Computed values

WC predicts that HfSi2O6 (space group C222) (-2.4% biaxial strain in the (100) plane, other dimensions held) (remark: doubtful) has a directionally averaged hole effective mass (harmonic mean) of 1.753 mₑ. DFT (PBEsol) gives InGa5P3As3 (space group No. 6) (-4.5% uniaxial strain along [100], other dimensions held) a directionally averaged hole effective mass (harmonic mean) of 0.174 mₑ, an E_strain of 20.81 meV per atom and a tension-positive uniaxial stress of -6.730 GPa. DFT (r2SCAN) predicts that a 2D form of LaYGeI2 has a directionally averaged hole effective mass (harmonic mean) of 0.545 mₑ. When unstrained SiC (3C, F-43m) is measured, the hole mass is 0.45 m_e. DFT (PBE) predicts that zinc-blende silicon carbide (+0.5% biaxial strain in the (001) plane) has a directionally averaged hole effective mass (harmonic mean) of 0.601 mₑ. DFT (PBEsol) gives ordered In0.125Al0.875N (space group No. 123) (+3% biaxial strain in the (001) plane) a directionally averaged hole effective mass (harmonic mean) of 0.469 mₑ, an E_strain of 20.08 meV per atom and a mean in-plane stress (negative in compression) of 11.24 GPa. PBE+D3(BJ) predicts that GaAl2As3 (space group No. 119) (+2% uniaxial strain along [001]) has a directionally averaged hole effective mass (harmonic mean) of 0.175 mₑ, an E_strain of 2.156 meV per atom and a tension-positive uniaxial stress of 1.539 GPa. DFT (PBEsol) predicts that Rb4PdPtC4 (space group No. 12) (+1.5% shear strain between [010] and [100]) (remark: doubtful) has a directionally averaged hole effective mass (harmonic mean) of 0.531 mₑ. DFT (PBE) gives ordered Sn0.5Ge0.5S (space group No. 31) a directionally averaged hole effective mass (harmonic mean) of 0.362 mₑ. DFT (LDA) predicts that ordered SnS1.5Se0.5 (space group No. 6) (remark: doubtful) has a directionally averaged hole effective mass (harmonic mean) of 0.695 mₑ. DFT (LDA) gives Pb3SnTi2O9 (space group Cm) (-1% uniaxial strain along [010]) (remark: doubtful: the cell may not be fully relaxed) a directionally averaged hole effective mass (harmonic mean) of 0.572 mₑ, an E_strain of 0.918 meV per atom and a tension-positive uniaxial stress of -2.369 GPa. DFT (PBE) predicts that Sn2PtS5Se (space group No. 8) (+1% biaxial strain in the (100) plane) has a directionally averaged hole effective mass (harmonic mean) of 0.449 mₑ. rev-vdW-DF2 predicts that moschelite (HgI) (space group I4/mmm) (+1.5% uniaxial strain along [100]) has a directionally averaged hole effective mass (harmonic mean) of 0.540 mₑ, an E_strain of 0.052 meV per atom and a tension-positive uniaxial stress of -0.009 GPa. As measured, unstrained GaP (zincblende, F-43m) has a hole mass of 0.5 m_e (300 K). PBEsol+D3 gives gallium phosphide (GaP) (+2.4% biaxial strain in the (001) plane) a directionally averaged hole effective mass (harmonic mean) of 0.169 mₑ. DFT (r2SCAN) gives ordered Sn0.5Ge2.5N4 (space group No. 166) (-2.4% biaxial strain in the (11-20) plane, other dimensions held) (remark: doubtful) a directionally averaged hole effective mass (harmonic mean) of 1.077 mₑ. PBE+D3(BJ) gives In3SbS2Se4 (space group No. 8) (+1% uniaxial strain along [100]) a directionally averaged hole effective mass (harmonic mean) of 0.583 mₑ, an E_strain of 0.391 meV per atom and a tension-positive uniaxial stress of 0.517 GPa. r²SCAN+rVV10 predicts that CdSnO2 (space group P4/nmm) (at 0.5 GPa) has a directionally averaged hole effective mass (harmonic mean) of 0.616 mₑ.